First-principles data

compound & space group & method & net magnetization [μ_B/atom] & experiment \\
\hline
Sr2LaFe3O9 & P-3c1 & r2SCAN+U & 0.00 & - \\
Y3Mn2As2F7 & P4mm & r2SCAN+U & 0.00 & - \\
KLaP$_2$Se$_6$ & P2$_1$ & r2SCAN+rVV10 & 0.00 & - \\
LiBeAs & R-3m & DFT-r2SCAN & 0.00 & - \\
Bi2Ge2O7 & P-1 & DFT-r2SCAN & 0.00 & - \\
Sr2MnReO6 & I4/mmm & DFT-r2SCAN & 0.30 & Sr2MnReO6 (double perovskite, P21/c): saturation moment per atom = 0.28 μB (4.2 K, at 5 T) \\
Tl$_2$TeSe$_4$ & Cmcm & r2SCAN+rVV10 & 0.00 & - \\
UVF$_6$ & Fm$\bar{3}$m & r2SCAN+U & 0.62 & - \\
Rb$_2$K$_4$Kr$_3$Te$_3$ & I4/mmm & DFT-r2SCAN & 0.00 & - \\
KRh2S2 & I4/mmm & DFT-PBE & 0.23 & - \\
K$_2$Mn$_3$S$_4$ & C222 & DFT-PBE & 0.56 & - \\
Mn$_3$Ru & P4/mmm & DFT-r2SCAN & 1.03 & - \\